First-principles data

LuCuSi (P63/mmc), (11-20) surface, 4.1 Å film; optB88-vdW; electron affinity χ: 3.98 eV
Pd2PtBa4 (I-42d, tetragonal), gold atom occupying a platinum lattice site, 1 of 4 replaced; HSE12; DOS near EF (about ±0.4 eV): 0.442 states/eV per atom